Computed values

At the BEEF-vdW on rev-vdW-DF2 geometries level, an ordered monolayer of the amine C12H27N (R-NH2 → RNH2*, R = dodecyl) on bare Ir(111) (remark: this kind of calculation missed its lab check) shows a packing density with the lowest energy per molecule among 3.93, 4.49 and 5.24 of 3.93 molecules/nm².